Simulation summary

monoclinic GeSnSi4N8 (space group Pm) | PET-OMAD-S (machine-learned potential) | longitudinal sound speed in the polycrystalline material 8.226 km s⁻¹ | polycrystalline transverse sound velocity 4.315 km s⁻¹ | Debye temperature (elastic) 632.5 K
rhombohedral diantimony tritelluride (Sb2Te3) (space group R-3m) | PBEsol+D3(BJ) (remark: doubtful: it includes the strain energy of another functional's geometry) | E_form -0.1 eV atom⁻¹; vs lab value: formation enthalpy -0.117 eV/atom (rhombohedral, 298 K)
ZrSiO4 (space group I-4m2), (100) surface, 7.4 Å film | PBE | electron affinity (EA) 2.8 eV
4H-germanium (0001), 13.1 Å film with H-terminated surfaces | PBE (remark: doubtful: it includes the strain energy of another functional's geometry) | γ (relative to bulk and molecular H2) 0.240 J/m²
orthorhombic TaNb (space group Cmme) | optB88-vdW | density of states N(E) averaged over approximately E_F ± 0.2 eV 1.462 states/eV per atom | avg. Fermi velocity v_F 4.397 10⁵ m/s
hexagonal NbAl5 (space group P6322) | PBE | theoretical band gap 0.0 eV
CaF2-type nickel disilicide (111), 9.3 Å thin film | PBEsol | average distance from each atom to its closest neighbor 2.305 Å | height difference between the highest and lowest nuclei in the film 7.533 Å | minimum interatomic distance 2.293 Å
ZnSiCl6, sheet | LDA | electron effective mass 1.96 mₑ